DFT results

We ran r2SCAN+rVV10 on Hf0.5Zr0.5O2:Ce (Pca2₁, Ce on 9.38% of cation sites) (zero stress, single Zr15Hf14Ce3O64 SQS, single domain, axis 1 ∥ long axis, axis 3 ∥ P (fluorite reference)) and found that its e33^clamped-ion is 0.64 C/m2, its e33, ionic part is -2.28 C/m2 and its C33 (clamped-ion) is 427 GPa.
We ran r2SCAN+rVV10 on wurtzite-type AlN with indium substituted on 8.33% of the cation sites (single-domain (0001) epitaxial film, -1% biaxial strain, alloy modeled by one Al44In4N48 SQS) and found that its e33^clamped-ion is -0.53 C/m2, its e33, ionic part is 1.80 C/m2 and its C33 (clamped-ion) is 482 GPa.
When wurtzite GaN:Ge with 6.25% cation-site substitution and 2.08% of cation sites vacant for charge compensation (zero stress, single Ga44Ge3N48 SQS, monodomain state) is calculated with r2SCAN+rVV10, the e33^clamped-ion is -0.84 C/m2, the e33, ionic part is 1.65 C/m2 and the C33 (clamped-ion) is 464 GPa.
We ran r2SCAN+rVV10 on polar orthorhombic (Pca21) HfO2 with Ti on 12.5% of the cation sites (stress-free, one quasi-random Hf28Ti4O64 cell, single domain, axis 1 the long one and 3 along the polarization as counted from fluorite) (remark: functionals disagree widely) and found that its e33^clamped-ion is 0.65 C/m2 and its e33, ionic part is -2.48 C/m2.
We ran r2SCAN+rVV10 on wurtzite-type Al0.67Sc0.33N with gallium substituted on 16.7% of the cation sites (single-domain (0001) epitaxial film, -3% biaxial strain, alloy modeled by one Al24Sc16Ga8N48 SQS) and found that its e33^clamped-ion is -0.81 C/m2, its e33, ionic part is 2.12 C/m2 and its C33 (clamped-ion) is 410 GPa.
When polar orthorhombic (Pca21) HfO2 with uncompensated vacancies on 3.12% of the O sites ((111) film at +2% biaxial strain, Hf32O62 cell, single domain, axis 1 the long one and 3 along the polarization as counted from fluorite) is calculated with r2SCAN+rVV10, the e33^clamped-ion is 0.62 C/m2, the e33, ionic part is -2.21 C/m2 and the C33 (clamped-ion) is 422 GPa.
When wurtzite Al0.75Sc0.25N with Ca on 2.08% of the cation sites and Zr on 2.08% of the cation sites (stress-free, one quasi-random Al34Sc12ZrCaN48 cell, single domain) is calculated with r2SCAN+rVV10, the e33^clamped-ion is -0.51 C/m2, the e33, ionic part is 2.73 C/m2 and the C33 (clamped-ion) is 378 GPa.
We ran r2SCAN+rVV10 on wurtzite-type Ga0.75Sc0.25N with boron substituted on 4.17% of the cation sites (zero stress, single Ga34Sc12B2N48 SQS, monodomain state) and found that its e33^clamped-ion is -0.89 C/m2, its e33, ionic part is 2.35 C/m2 and its C33 (clamped-ion) is 389 GPa.
We ran r2SCAN+rVV10 on polar orthorhombic (Pca21) ZrO2 with Ni on 9.38% of the cation sites and compensating vacancies on 4.69% of the O sites (stress-free, one quasi-random Zr29Ni3O61 cell, single domain, axis 1 the long one and 3 along the polarization as counted from fluorite) and found that its e33^clamped-ion is 0.50 C/m2, its e33, ionic part is -1.17 C/m2 and its C33 (clamped-ion) is 421 GPa.
We ran r2SCAN+rVV10 on polar orthorhombic ZrO2 whose cation sites are 6.25% Al and 6.25% Gd, with 3.12% of the O sites vacant to compensate (zero stress, single Zr28Al2Gd2O62 SQS, single domain, axis 1 ∥ long axis, axis 3 ∥ P (fluorite reference)) (remark: a more distorted form of the stress-free polar phase is lower) and found that its e33^clamped-ion is 0.57 C/m2, its e33, ionic part is -2.61 C/m2 and its C33 (clamped-ion) is 409 GPa.
We ran r2SCAN+rVV10 on Dy-substituted polar orthorhombic ZrO2 with Dy on 18.8% of cation sites and 4.69% of the O sites vacant to compensate it (zero stress, single Zr26Dy6O61 SQS, single domain, axis 1 ∥ long axis, axis 3 ∥ P (fluorite reference)) (remark: the polar phase is strongly distorted; a more distorted form of the stress-free polar phase is lower) and found that its e33^clamped-ion is 0.42 C/m2, its e33, ionic part is -0.63 C/m2 and its C33 (clamped-ion) is 419 GPa.
We ran r2SCAN+rVV10 on wurtzite-structure GaN ((0001) film, -1% biaxial strain, single-domain) and found that its e33^clamped-ion is -0.90 C/m2, its e33, ionic part is 1.59 C/m2 and its C33 (clamped-ion) is 485 GPa.
We ran r2SCAN+rVV10 on Sc-substituted polar orthorhombic Hf0.5Zr0.5O2 with Sc on 6.25% of cation sites and 1.56% of the O sites vacant to compensate it (film orientation (001), biaxial strain +2%, alloy model: one Hf15Zr15Sc2O63 SQS, domain state: single, tensor axes: 1 = long axis, 3 = P direction from the fluorite reference) and found that its e33^clamped-ion is 0.56 C/m2, its e33, ionic part is -2.49 C/m2 and its C33 (clamped-ion) is 415 GPa.
When La-substituted polar orthorhombic Hf0.5Zr0.5O2 with La on 6.25% of cation sites and 1.56% of the O sites vacant to compensate it (film orientation (111), biaxial strain +1%, alloy model: one Hf15Zr15La2O63 SQS, domain state: single, tensor axes: 1 = long axis, 3 = P direction from the fluorite reference) is calculated with r2SCAN+rVV10, the e33^clamped-ion is 0.59 C/m2, the e33, ionic part is -1.99 C/m2 and the C33 (clamped-ion) is 411 GPa.
When polar orthorhombic Hf0.5Zr0.5O2 whose cation sites are 6.25% Al and 3.12% Ce, with 1.56% of the O sites vacant to compensate (zero stress, single Zr15Hf14Al2CeO63 SQS, single domain, axis 1 ∥ long axis, axis 3 ∥ P (fluorite reference)) is calculated with r2SCAN+rVV10, the e33^clamped-ion is 0.59 C/m2, the e33, ionic part is -2.33 C/m2 and the C33 (clamped-ion) is 431 GPa.
When polar orthorhombic ZrO2 whose cation sites are 3.12% Al and 3.12% Y, with 1.56% of the O sites vacant to compensate (zero stress, single Zr30AlYO63 SQS, single domain, axis 1 ∥ long axis, axis 3 ∥ P (fluorite reference)) is calculated with r2SCAN+rVV10, the e33^clamped-ion is 0.59 C/m2, the e33, ionic part is -2.23 C/m2 and the C33 (clamped-ion) is 422 GPa.